| crystal | space group | case | functional | remark | highest optical phonon frequency at Γ [1/cm] |
|---|---|---|---|---|---|
| Be₄SeTe₃ | Amm2, #38 | +3% biaxial strain in the (010) plane, other dimensions held | PET-MAD-S 1.6+D3(BJ) (machine-learned potential) | without LO-TO splitting | 490 |
| CdHgSTe | Pmm2, #25 | - | r2SCAN meta-GGA | without LO-TO splitting | 258 |
| SSeZr | P6₃mc, #186 | - | r²SCAN+D3(BJ) | without LO-TO splitting | 327 |
| C15b Cu₄MgSn | - | -2% biaxial strain in the (001) plane | r2SCAN meta-GGA | without LO-TO splitting | 328 |